Simulation summary

According to DFT-r2SCAN, Mo2ScN3 (P-1, #2) has a formation energy of -1.0 eV/atom.
At the DFT-r2SCAN level, Mn2Mg3N4 (P42/n, #86) shows a formation energy of -0.8 eV/atom.